Calculated properties

defect complex of an oxygen vacancy and an added sulfur atom near the a-Al2O3/a-InGa3Zn2O8 heterointerface (0.3 Å into the amorphous InGa3Zn2O8 from interface 1) was studied in hybrid DFT (HSE06) (remark: one site in one model; the passivant doesn't stay bonded at the defect; its depth differs with its charge; this method missed its lab check), where its one third of the trace of the 33S hyperfine tensor A, atom with the most spin, charge state +5 equals 31.2 MHz.
Within hybrid DFT (HSE06), defect complex of an oxygen vacancy and an added sulfur atom near the a-SiO2/a-InGaZnO4 heterointerface (1.3 Å into the amorphous InGaZnO4 from interface 1) (remark: one site in one model; the passivant doesn't stay bonded at the defect; this method missed its lab check) is found to have a one third of the trace of the 33S hyperfine tensor A, atom with the most spin, charge state +5 of 48.8 MHz.
Within hybrid DFT (HSE06), defect complex of an oxygen vacancy and an added sulfur atom near the a-HfO2/a-SiO2 heterointerface (1.2 Å into the amorphous HfO2 from interface 1) (remark: one site in one model; this method missed its lab check) is found to have a one third of the trace of the 33S hyperfine tensor A, atom with the most spin, charge state +3 of 33.7 MHz.